Calculated properties

According to r2SCAN, Hf6Ru5Rh (space group Immm) has a density of electronic states at ε_F of 0.37 per eV per atom.
According to r2SCAN, FrTlPb (space group Cm) has a D(E_F) with spin-orbit interaction of 0.41 per eV per atom.
According to r2SCAN, YMgZn10 (space group Pmmm) has an electric field gradient V_zz at Y of 1.23 ×10²¹ V/m², an EFG asymmetry (Y) of 0.45, an electric field gradient V_zz at Mg of 1.13 ×10²¹ V/m², an EFG asymmetry (Mg) of 0.09, a magnitude of e²qQ/h at the Mg site of 5.44 MHz and a highest Mg NQR frequency of 1.63 MHz.
According to r²SCAN+rVV10, Sr5Se4S (space group I4/mmm) has a bulk modulus B of 48 GPa.
According to r2SCAN, YPd2B (space group P6_222) has a volume per atom of 16.2 A^3/atom.
At the r2SCAN level, Ag6InGa12 (space group R-3m) shows an Ag 4d electron count per atom (filled states) of 9.7, an Ag 4d-band center vs. E_F (occupied states) of -5.57 eV, an In 5s electron count per atom (filled states) of 1.0, an In 5s-band center vs. E_F (occupied states) of -5.71 eV, an In 5p electron count per atom (filled states) of 1.9 and an In 5p-band center vs. E_F (occupied states) of -3.62 eV.
At the r2SCAN level, ScPt8 (space group I4/mmm) shows an interband ε_2 at 0.5 eV of 107, an interband ε_2 at 0.75 eV of 74, an interband ε_2 at 1 eV of 49, an interband ε_2 at 1.25 eV of 37, an interband ε_2 at 1.5 eV of 28 and an interband ε_2 at 2 eV of 21.
At the r2SCAN level, Mg5Rh2 (space group P6_3/mmc) shows a Rh 4d electron count per atom (filled states) of 9.0 and a Rh 4d-band center vs. E_F (occupied states) of -2.08 eV.